Calculated properties

Crystal	Space group	Case	Method	Remark	Result
hydroxylated m-HfO2(-111) (2.3 terminal OH, 2.3 bridging OH and 2.3 H2O nm⁻²)	-	reaction O-H* + SiCl4 → O-SiCl3* + HCl (first ligand exchange), 1.31 nm² cell	r2SCAN+rVV10	-	highest occupied level of the slab relative to the vacuum level before the reaction -6.56 eV; E_LUMO of the slab vs. vacuum (before the step) -1.74 eV
cubic ZnS (F-43m) with Br on 3.12% of the S sites (8.0×10²⁰ cm⁻³)	-	periodic array of neutral dopants, at the undoped r2SCAN lattice, no spin-orbit coupling	r2SCAN meta-GGA	the same calculation in HSE06 missed its lab check	calculated change in Eg on adding as many electrons to the undoped host in jellium -0.018 eV
superlattice of alternating (110) layers of perovskite SrTiO3 and CaTiO3	-	1 and 3 cation planes in turn, stress-free, space group Pcc2, pseudocubic axes a ≤ b, single domain at 0 K and fixed strain	DFT-LDA	the same calculation in r2SCAN+rVV10 missed its lab check; the cell is polar, so this may be a frozen ferroelectric's response; omits the quantum motion that keeps real SrTiO3 non-polar	finite-field dielectric constant along the stacking direction between ±1 MV/cm 125; induced dipole moment per unit volume perpendicular to the layers at 1 MV/cm 11.02 μC cm⁻²; stored energy density at an out-of-plane field of 1 MV/cm 5.25 J/cm³
an O vacancy with added S near the interface of amorphous HfO2 on amorphous SiO2	-	0.3 Å into the amorphous HfO2 from interface 1	TASK	one site in one model; the passivant doesn't stay bonded at the defect; includes a wider rearrangement of the stack; an unsure charge correction; the same calculation in HSE06 missed its lab check	+6/0 trap level above the valence band edge of amorphous HfO2 1.03 eV
the aqueous cleavage of the Si-Br bond of Si(SiH3)3-Br (a cluster model of silicon after a halogen's etch) by water	-	6 further explicit waters, in pure water, associative path	r2SCAN-D4/SMD//B3LYP-D4	this method missed its lab check; no saddle was found, so a constrained structure stands in for it	Gibbs energy of activation Δ‡G for TS1 measured from the isolated reactants (formation of the Si-O bond, 25 °C) 27.2 kJ/mol
clean, distorted cubic TaN(100) surface	-	C atom (bonded to 3 H and N; one of 4 alike) of intact adsorbed W(NtBu)2(NMe2)2, coverage 0.65 per nm²	PBEsol ΔSCF on r2SCAN+rVV10 geometries	not checked against measurements; the thin slab distorts; the surface is metastable, as it has a lower form; the slab is probably too thin, so it may be 0.4 eV off; at best metastable, as a reacted form is lower; a bond of the surface opens	core-level C 1s binding-energy shift (relative to C bonded to 3 H and N in gaseous W(NtBu)2(NMe2)2, after adding the adsorbate-free surface's work function) -1.48 eV
monoclinic ZrO2	P21/c	Mg on Zr's site next to Y on Zr's site, in its lowest form at each charge	HSE06 hybrid DFT	the pair may not be bound; not checked against measurements	lowest diagonal component of the elastic dipole tensor in its principal axes, for charge state -3 and a Fermi level at the valence band edge (positive if it swells the crystal) 2.5 eV; elastic dipole P_mid (intermediate eigenvalue, positive for outward expansion of the crystal), charge -3, EF = VBM 7.3 eV; maximum principal elastic dipole, charge -3, EF − E_VBM = 0 (positive for expansion) 19.7 eV
low-cristobalite SiO2(101) carrying 4.9 single (Q³) SiOH groups per 100 Å²	-	reaction O-H* + Si(NMe2)4 → O-Si(NMe2)3* + HNMe2 (first ligand exchange), 1.63 nm² cell	r2SCAN+rVV10	-	TS partial charge on the reacting H atom (Hirshfeld partitioning) 0.10 e; TS partial charge on the reacting Si atom (Hirshfeld partitioning) 0.50 e; TS partial charge on the reacting N atom (Hirshfeld partitioning) -0.05 e; highest occupied level of the slab relative to the vacuum level after the reaction and removal of any gaseous product -5.08 eV; post-reaction slab LUMO (vs. vacuum, any volatile product removed) -0.82 eV
clean rutile SnO2(110) surface	-	etch step *OH + *OH → *O + H2O(g) (H2O forming from OH and a neighbouring OH; once the site has reacted with 2 HBr), 1.29 nm² cell	r2SCAN+rVV10	not checked against measurements; includes a rearrangement after desorption; sensitive to the slab's thickness	E_des of the gaseous product 0.90 eV
wurtzite AlN	-	Ca–B defect pair (Ca(Al)–B(Al)), charge -1, Cs symmetry, local vibrational mode: the 2nd highest of 3	PBEsol at r2SCAN's lattice	may lie within the host's longitudinal optical band	harmonic vibrational wavenumber 905 1/cm
amorphous InGaZnO4 with 6.9 OH per nm²	-	band of the O-H stretch of OH bonded to Ga (one mode per cell) at the reacting site before the step O-Si(SiCl3)Cl2* + H2O → O-Si(SiCl3)Cl(OH)* + HCl (earlier: Si2Cl6 binds at O-H and loses Cl as HCl; SiCl3 = trichlorosilyl), 1.2 nm² cell	r2SCAN+rVV10	such values missed their lab check in r2SCAN+rVV10; one small patch, and a learned potential made the glass	ω_harm 3793 1/cm; anharmonic vibrational frequency in the Morse approximation 3607 1/cm; harmonic frequency with H replaced by D 2762 1/cm
bare WC(0001), ending in W	-	ordered monolayer of the thiol C18H38S (R-SH → RS* + ½ H2, R = octadecyl), 5.47 molecules per nm², 2 per cell	BEEF-vdW on rev-vdW-DF2 geometries	not checked against measurements	ΔE_rxn per molecule (vs uncoated surface + gas, negative if favourable) -2.64 eV; work function Φ of the uncoated substrate 5.09 eV
a Si vacancy near the interface of Si3N4 on Si(001)	-	9.3 Å into the Si from interface 1, at a site bonded to 4 Si	TASK	one site in one model; a nearby site is lower; a lower state of another sort isn't counted; the defect moves or rebonds away from this site; the carrier is trapped on other atoms nearby; the same calculation in HSE06 missed its lab check	spacing of the (q/q−1) and (q+1/q) charge transition levels, U_eff = ε(q/q−1) − ε(q+1/q), at q = -1 0.45 eV
c-Si	-	F–C defect pair (F(i)–C(Si)), net spin 1 μB at charge 0 and 0 μB at charge -1, in a metastable form at charge -1	DD-r2SCAN	one charge is never the lowest (negative U); one charge would lose its carrier to a band; such values missed their lab check	lattice relaxation energy in charge state 0, starting from the relaxed structure of charge state -1 0.25 eV; SHR in charge state 0, from the geometry of charge state -1 10; effective vibrational quantum ħΩ at charge 0 along the generalized coordinate Q between charge states 0 and -1 24 meV; lattice relaxation energy in charge state -1, starting from the relaxed structure of charge state 0 0.11 eV; SHR in charge state -1, from the geometry of charge state 0 4.3; effective vibrational quantum ħΩ at charge -1 along the generalized coordinate Q between charge states 0 and -1 25 meV
V_O defect in amorphous Ga-Zn oxide, Ga/Zn = 1/1	-	162-atom sample no. 4	HSE06 (relaxed in HSE06) + transition-state theory with r2SCAN prefactors	a learned potential made the glass; not checked against measurements; corrected for the glass's own relaxation	log₁₀ Dq (cm² s⁻¹), q = +2, at 100 °C -25.4; log₁₀ Dq (cm² s⁻¹), q = +2, at 200 °C -20.4
borosilicate glass with a 4:15 molar ratio of boron to silicon (model composition Si30B8O72)	-	one HF molecule	transition-state theory on rev-vdW-DF2 on r2SCAN+rVV10 geometries	not checked against measurements; the glass is a bond-switching model; uncertain by an order of magnitude or more; a real film may be far more permeable; in some cells one of the path's saddles is unconfirmed, so the barrier may be too low	log₁₀[P/(mol m⁻¹ s⁻¹ Pa⁻¹)] for the dilute gas at 200 °C, 5-cell median -16.9; log₁₀[P/(mol m⁻¹ s⁻¹ Pa⁻¹)] for the dilute gas at 400 °C, 5-cell median -16.3; log₁₀[P/(mol m⁻¹ s⁻¹ Pa⁻¹)] for the dilute gas at 900 °C, 5-cell median -15.7